{"compound": "Ni₃IrSi₄(001) surface", "space_group": "Pm, monoclinic", "system": "no spin", "method": "r2SCAN meta-GGA", "E_surf [J m⁻²]": 1.99}
{"compound": "Sm₂BiO₂(103) surface", "space_group": "I4/mmm, tetragonal", "method": "r2SCAN+rVV10", "E_surf [J m⁻²]": 0.99}
{"compound": "Y16AgZn7S32", "space_group": "P-43m", "system": "(100) surface", "method": "r2SCAN meta-GGA", "E_surf [J m⁻²]": 0.56}
{"compound": "Pd4Te", "space_group": "Fdd2", "system": "(111) surface", "method": "r2SCAN meta-GGA", "E_surf [J m⁻²]": 1.04}
{"compound": "MgTe(311) surface", "space_group": "Fm-3m, cubic", "method": "r2SCAN+rVV10", "E_surf [J m⁻²]": 0.55}
{"compound": "TbNi₄Si(201) surface", "space_group": "Cmmm, orthorhombic", "system": "no spin", "method": "r2SCAN meta-GGA", "E_surf [J m⁻²]": 2.05}
{"compound": "BaCu2Sb2", "space_group": "P4/nmm", "system": "(111) surface", "method": "r2SCAN meta-GGA", "E_surf [J m⁻²]": 0.59}
{"compound": "Ti₃NiZn₂(110) surface", "space_group": "P4mm, tetragonal", "system": "no spin", "method": "r2SCAN+rVV10", "E_surf [J m⁻²]": 2.18}
{"compound": "Ca₂Au₆Ge₃(10-10) surface", "space_group": "P-62m, hexagonal", "system": "another cut", "method": "r2SCAN meta-GGA", "E_surf [J m⁻²]": 0.78}
{"compound": "Mg17Al12", "space_group": "I-43m", "system": "(110) surface", "method": "r2SCAN meta-GGA", "E_surf [J m⁻²]": 0.71}
{"compound": "Sm2Ru5Ga9", "space_group": "I4/mmm", "system": "(101) surface", "method": "r2SCAN meta-GGA", "E_surf [J m⁻²]": 1.70}
{"compound": "Ra₃La₄O₉(10-1) surface", "space_group": "Cc, monoclinic", "method": "r2SCAN meta-GGA", "E_surf [J m⁻²]": 0.71}